Computed values

Formula, Symmetry, Case, Method, Mean atomic volume [Å³ per atom]
GaInSb₂, "P4̄m2, #115", -, OFR2, 25.2
Ag₂GeSTe₂, "Cmc2₁, #36", -0.8% uniaxial strain along [100], GGA-PBEsol, 26.9